an antiparallel bilayer of PtSe2 on ZrS2 midway between AbC AcB and AbC BaC stacking, sites lettered from the bottom, anions in capitals, strained to a common lattice by optB86b-vdW (remark: not checked against measurements; sensitive to the choice of valence shells) -> energy difference relative to the AbC AcB stacking configuration 21.47 meV per unit cell, d_int (distance between the layers' facing atomic planes) 3.103 Å